Calculated properties

When δ′-dititanium nitride (-1% biaxial strain in the (100) plane) is calculated with DFT (r2SCAN), the mean density of states in a window of roughly ±0.2 eV centred on EF is 0.427 states/eV per atom, the elastic strain energy is 3.044 meV per atom and the ⟨σ∥⟩ (tension positive) is -3.943 GPa.
We ran DD-r²SCANH on CdMg4O5 [I-4m2] (+2.25% shear strain between [001] and [100]) and found that its computed Eg is 4.86 eV.
When trigonal BaIrGeO6 [P312, No. 149] is calculated with DFT (PBEsol) (remark: not the ground state; doubtful), the elastic constant C44 is 33.22 GPa, the Poisson's ratio (Hill) is 0.333, the speed of sound (longitudinal, polycrystalline) is 4.844 km/s, the transverse sound velocity vt of the polycrystalline aggregate is 2.424 km/s and the Debye temperature ΘD from the average sound velocity is 332.5 K.
When Mg2CdZnSe4 [P-42m] is calculated with SevenNet-0 (machine-learned potential), the lowest optical phonon frequency at Γ (imaginary shown as negative) is 57.10 cm⁻¹.
We ran DFT (r2SCAN) on orthorhombic SnHgSe2 [Pmmn, No. 59] and found that its R at 589 nm is 46.02 %, its real refractive index (589 nm) is 4.591, its real refractive index (193 nm) is 1.538 and its absorption index k at 193 nm is 1.853.
When rhombohedral CdB2GeO6 [R-3, No. 148] (on the lattice of MgB2GeO6) is calculated with DFT (LDA), the computed minimum direct band gap is 4.900 eV.
When tetragonal MoPd4 [I4/m, No. 87] (+3% biaxial strain in the (001) plane, other dimensions held) is calculated with MEAM (force field), the elastic strain energy is 33.38 meV per atom and the ⟨σ∥⟩ (tension positive) is 11.04 GPa.
When VAu [Pmma] is calculated with DFT (PBEsol) (remark: without LO-TO splitting), the highest phonon wavenumber at q = 0 (without LO–TO splitting) is 245 cm⁻¹.